| formula | symmetry | system | theory | result |
|---|---|---|---|---|
| ScPtIn | P-62m | (11-20) surface, ending in In over 2 Sc and, on the other side, ending in 2 In over 3 Pt | r2SCAN meta-GGA | mean surface excess energy per unit area 1.50 J m-2; mean surface stress (f_xx + f_yy)/2 (tension positive) 1.4 N/m |
| (0001) Ba₂Nb₁₅O₃₂ surface | R3̄ | outermost layer Nb, subsurface Ba and, on the other side, outermost layer Ba, subsurface 3 O | r2SCAN meta-GGA | mean surface excess energy per unit area 1.27 J m-2; mean surface stress (f_xx + f_yy)/2 (tension positive) -1.0 N/m |
| (011̄2) CaHf₄S₈ surface | R3̄m | outermost layer 2 S, subsurface 2 Hf and, on the other side, outermost layer 2 S, subsurface CaHf₂ | r2SCAN meta-GGA | mean surface excess energy per unit area 0.58 J m-2; mean surface stress (f_xx + f_yy)/2 (tension positive) 0.6 N/m |
| (100) CaLaAl₃O₇ surface | Cmm2 | outermost layer a half layer of O, subsurface AlO and, on the other side, outermost layer a half layer of O, subsurface La₂Al₂O₄ | r2SCAN meta-GGA | mean surface excess energy per unit area 1.68 J m-2; E_SS − E_V (filled surface states) 1.38 eV; E_CBM − E_SS (lowest unoccupied surface state) 0.58 eV; mean surface stress (f_xx + f_yy)/2 (tension positive) 0.5 N/m |
| (001) BaAgSn₃ surface | I4mm | outermost layer a half layer of Ba, subsurface Sn and, on the other side, outermost layer a half layer of Ba, subsurface Ag | r2SCAN meta-GGA | mean surface excess energy per unit area 0.69 J m-2; mean surface stress (f_xx + f_yy)/2 (tension positive) -0.2 N/m |
| (100) CoBe₅ surface | F4̄3m | outermost layer Be, subsurface 2 Be and, on the other side, outermost layer 2 Be, subsurface Co | r2SCAN meta-GGA | mean surface excess energy per unit area 2.62 J m-2; mean surface stress (f_xx + f_yy)/2 (tension positive) -0.3 N/m |
| (111) Ag₂O₃ surface | Fdd2 | outermost layer O, subsurface AgO and, on the other side, outermost layer O, subsurface Ag | r2SCAN meta-GGA | mean surface excess energy per unit area 0.85 J m-2; E_SS − E_V (filled surface states) 0.18 eV; E_CBM − E_SS (lowest unoccupied surface state) 0.31 eV; mean surface stress (f_xx + f_yy)/2 (tension positive) -0.1 N/m |
| Ba2ZnS3 | Pnma | (001) surface, ending in Ba over S and, on the other side, ending in Zn over S | r²SCAN+rVV10 | mean surface excess energy per unit area 0.63 J m-2; E_SS − E_V (filled surface states) 0.14 eV; mean surface stress (f_xx + f_yy)/2 (tension positive) 0.6 N/m |
| (101) La₉Ru₄In₅ surface | I4/mmm | outermost layer La, subsurface In and, on the other side, outermost layer Ru, subsurface 2 La | r2SCAN meta-GGA | mean surface excess energy per unit area 0.87 J m-2; mean surface stress (f_xx + f_yy)/2 (tension positive) 0.8 N/m |
| Ba3Sc4O9 | R-3 | (01-12) surface, ending in BaO over O and, on the other side, ending in O over Ba | r2SCAN meta-GGA | mean surface excess energy per unit area 0.94 J m-2; mean surface stress (f_xx + f_yy)/2 (tension positive) 1.2 N/m |
| Sr4Ca3Sn3N2 | Cmmm | (021) surface, ending in Sr over CaN and, on the other side, ending in Sr over Sn | r2SCAN meta-GGA | mean surface excess energy per unit area 0.75 J m-2; mean surface stress (f_xx + f_yy)/2 (tension positive) 0.6 N/m |
| (001) LuB₂C₂ surface | P4/mbm | outermost layer Lu, subsurface B₂C₂ and, on the other side, outermost layer B₂C₂, subsurface Lu | r2SCAN meta-GGA | mean surface excess energy per unit area 1.78 J m-2; mean surface stress (f_xx + f_yy)/2 (tension positive) 1.6 N/m |
| (001) Mo₃NiB₃ surface | Cmcm | outermost layer Ni, subsurface MoB and, on the other side, outermost layer MoB, subsurface MoB and MoB | r2SCAN meta-GGA | mean surface excess energy per unit area 3.44 J m-2; mean surface stress (f_xx + f_yy)/2 (tension positive) 3.3 N/m |
| Sr7Ru6O21 | R3 | (10-11) surface, ending in O over O (out of SrO2), RuO, SrO (out of SrO2) and RuO | r2SCAN meta-GGA | mean surface excess energy per unit area 1.28 J m-2; mean surface stress (f_xx + f_yy)/2 (tension positive) 0.9 N/m |
| (010) PbSn₃Te₄ surface | Cmmm | outermost layer Sn₂Te₂, subsurface PbSnTe₂ and, on the other side, outermost layer PbSnTe₂, subsurface Sn₂Te₂ | r²SCAN+rVV10 | mean surface excess energy per unit area 0.33 J m-2; mean surface stress (f_xx + f_yy)/2 (tension positive) -0.1 N/m |
| (0001) BiSb₃Te₆ surface | R3m | outermost layer Te, subsurface Sb, Te and Bi and, on the other side, outermost layer Te, subsurface Sb, Te, Sb, Te, Te and Bi | r²SCAN+rVV10 | mean surface excess energy per unit area 0.17 J m-2; cleavage energy E_cl 20.8 meV/Å²; mean surface stress (f_xx + f_yy)/2 (tension positive) 0.2 N/m |
| (311̄) Ca₂CrVO₇ surface | Cm | outermost layer a half layer of O, subsurface O, O, a half layer of O and CaCr and, on the other side, outermost layer a half layer of O, subsurface O, a half layer of O and Ca | r²SCAN+U | mean surface excess energy per unit area 0.58 J m-2; E_SS − E_V (filled surface states) 0.38 eV; mean surface stress (f_xx + f_yy)/2 (tension positive) 0.5 N/m |
| (110) SrBi₃ surface | Pm3̄m | outermost layer SrBi, subsurface 2 Bi and, on the other side, outermost layer 2 Bi, subsurface SrBi | r²SCAN+rVV10 | mean surface excess energy per unit area 0.62 J m-2; mean surface stress (f_xx + f_yy)/2 (tension positive) 0.5 N/m |
| FePd7 | Fm-3m | (110) surface, ending in FePd3 over 4 Pd and, on the other side, ending in 4 Pd over FePd3 | r2SCAN meta-GGA | mean surface excess energy per unit area 1.77 J m-2; mean surface stress (f_xx + f_yy)/2 (tension positive) 1.2 N/m |
| BaAg2GaSn | Imm2 | (112) surface, ending in Ag over Ag and BaSn and, on the other side, ending in Ga over BaSn | r2SCAN meta-GGA | mean surface excess energy per unit area 0.63 J m-2; mean surface stress (f_xx + f_yy)/2 (tension positive) 0.7 N/m |
| TiTaGaC | P63mc | (10-11) surface, ending in half a plane of C over Ga and Ti and, on the other side, ending in half a plane of C over Ga and Ta | r2SCAN meta-GGA | mean surface excess energy per unit area 2.40 J m-2; mean surface stress (f_xx + f_yy)/2 (tension positive) 1.5 N/m |
| La-123 (Ba₂LaCu₃O₇) | - | (001) surface plane, outermost layer Cu, subsurface 2 O and, on the other side, outermost layer Ba, subsurface O | r2SCAN meta-GGA | mean surface excess energy per unit area 0.86 J m-2; mean surface stress (f_xx + f_yy)/2 (tension positive) 1.8 N/m |
| (001) Eu₅Sn₃H surface | I4/mcm | outermost layer 2 Eu, subsurface SnH and, on the other side, outermost layer EuSn₂, subsurface 2 Eu | r2SCAN meta-GGA | mean surface excess energy per unit area 0.91 J m-2; mean surface stress (f_xx + f_yy)/2 (tension positive) 0.7 N/m |
| (001) Ca₂CoSbO₆ surface | P2₁/c | outermost layer 2 O, subsurface CoSb and, on the other side, outermost layer Ca₂O₂, subsurface 2 O | r²SCAN+U | mean surface excess energy per unit area 1.29 J m-2; E_SS − E_V (filled surface states) 0.14 eV; mean surface stress (f_xx + f_yy)/2 (tension positive) 0.5 N/m |
| (001) D022 VAl₃ surface | I4/mmm | outermost layer VAl, subsurface 2 Al and, on the other side, outermost layer 2 Al, subsurface VAl | r2SCAN meta-GGA | mean surface excess energy per unit area 2.23 J m-2; mean surface stress (f_xx + f_yy)/2 (tension positive) 1.5 N/m |
| (011̄2) Y₂Ir₃Al surface | R3̄m | outermost layer Y, subsurface 2 Ir and, on the other side, outermost layer IrAl, subsurface Y | r2SCAN meta-GGA | mean surface excess energy per unit area 1.79 J m-2; mean surface stress (f_xx + f_yy)/2 (tension positive) 2.4 N/m |
| (101̄1) 2H delafossite AuAlO₂ surface | - | outermost layer O, subsurface Au (out of AuO) and Al and, on the other side, outermost layer O (out of AuO), subsurface Al | r2SCAN meta-GGA | mean surface excess energy per unit area 1.36 J m-2; mean surface stress (f_xx + f_yy)/2 (tension positive) 3.0 N/m |
| (112̄0) Ba₃Ga₃NbSi₂O₁₄ surface | P321 | outermost layer 2 Ba, subsurface 2 O and, on the other side, outermost layer Ga, subsurface 2 O | r2SCAN meta-GGA | mean surface excess energy per unit area 1.33 J m-2; mean surface stress (f_xx + f_yy)/2 (tension positive) 0.1 N/m |
| Y10NiAl3 | P63/mmc | (10-11) surface, ending in Y over Y and 2 Al and, on the other side, ending in Y over 2 Al | r2SCAN meta-GGA | mean surface excess energy per unit area 1.17 J m-2; mean surface stress (f_xx + f_yy)/2 (tension positive) 1.3 N/m |
| Ni3O4 | Fd-3m | (311) surface, ending in 2 O (out of 3 O) over O and, on the other side, ending in O (out of 3 O) over Ni | r2SCAN meta-GGA | mean surface excess energy per unit area 1.45 J m-2; mean surface stress (f_xx + f_yy)/2 (tension positive) 1.7 N/m |
| V2CrGe | P42/mmc | (100) surface, ending in Cr2Ge over V and, on the other side, ending in V over V2Ge | r2SCAN meta-GGA | mean surface excess energy per unit area 2.27 J m-2; mean surface stress (f_xx + f_yy)/2 (tension positive) 1.6 N/m |
| (110) SnGe₃Te₄ surface | Pmn2₁ | outermost layer Te, subsurface Ge | r²SCAN+rVV10 | mean surface excess energy per unit area 0.35 J m-2; mean surface stress (f_xx + f_yy)/2 (tension positive) 0.0 N/m |